DFT (r2SCAN) predicts that trigonal C₅HfSi₂W₂ (#156) has a density of states N(E) averaged over approximately E_F ± 0.2 eV of 0.499 states/eV per atom.

optB88-vdW gives tetragonal Pt₂RhZn (#123) a formation energy from the elements of -0.34 eV atom⁻¹.

r2SCAN+D3(BJ)-ATM predicts that rhombohedral As₂BiH₃Sr₃Zn₃ (#146) (at 2.5 GPa) has a volume of 18.7 Å^3/atom.

r2SCAN+rVV10+SOC predicts that orthorhombic K₂PdPt₂Te₄ (#69) has a volume of 30.0 Å^3/atom.

DFT (r2SCAN) predicts that HfGe (Cmcm) has a formation energy from the elements of -0.67 eV atom⁻¹.

GLLB-SC gives rhombohedral ordered Sn₀.₅GeSi₁.₅N₄ (#166) an effective mass of electrons of 0.28 m_e.

DFT-PBEsol predicts that monoclinic C₂CaN₂Se₂ (#15) (+3.6% uniaxial strain along [010]) (remark: without LO-TO splitting) has a top zone-centre optical mode of 2021 cm^-1.

RPA@r2SCAN predicts that tetragonal AlCuRh₂ (#123) has a formation energy from the elements of -0.52 eV atom⁻¹.

optB88-vdW predicts that In4GaAs3Sb2 (R3m) has a compression modulus of 43 GPa.

TM gives orthorhombic ordered AlSnSe₀.₅S₁.₅ (#42) a formation energy from the elements of -0.72 eV atom⁻¹.

hybrid DFT (HSE06) predicts that trigonal Al₃Ca₃O₁₄Si₂Ta (#150) has a formation energy from the elements of -3.15 eV atom⁻¹.

DFT (r2SCAN) gives NaO (C2/m) a static relative permittivity of 4.8.